1. gas-phase reaction P(iPr)3 → PH(iPr)2 + propene: CCSD(T)//PBE0-D3(BJ) (remark: not checked against measurements) reaction enthalpy at 298 K 87.7 kJ/mol